Computed values

crystal, system, theory, Hirshfeld atomic charge of ruthenium in product 1 [e], length of the newly formed F–H bond in the second product [Å], F–H Mayer bond order in the second product (new bond), Hirshfeld atomic charge of F in the second reaction product [e]
gas-phase abstraction Ru(C6H6)(chd) + F → Ru(cyclo[CH2CHCHCHCHCH])(C6H6) + HF, "chd: 1,3-cyclohexadiene", ωB97X-D3(BJ), 0.29, 0.93, 0.97, -0.22